Computed values

PBEsol predicts that monoclinic Ba2SrAl2O6 (space group No. 12) has a CBM effective mass of 0.41 m_0.
SCAN predicts that GaAl5PAs5 (space group P3m1) (remark: doubtful) has a CBM effective mass of 0.14 m_0.
HSE06+D3(BJ) predicts that trigonal VTe2 (space group No. 164) (+2.4% [1-100]/[0001] shear strain) has a lowest q = 0 optical phonon frequency ν_opt (minus sign if imaginary) of 104.7 1/cm.
HISS+SOC gives rhombohedral Au2GaSb (space group No. 160) an electronic DOS in a window of about ±0.2 eV centered on the Fermi energy of 0.290 states/eV per atom and a mean Fermi speed of 11.99 10⁵ m/s.